{"formula": "GB diffusion of Re in the Σ5 (210)[001] symmetric tilt GB of fcc Rh", "xc": "r2SCAN meta-GGA", "remark": "this method missed its lab check; not relaxed in its magnetic state", "energy of the segregated solute minus that at its most stable site in bulk Rh [eV]": -0.10}